formula, space group, case, functional, HSE06+MBD lattice energy [kJ/mol]
alpha-tetrafluoromethane, C2/c, "scheme: MBD, parts: molecules", HSE06+MBD, 15.6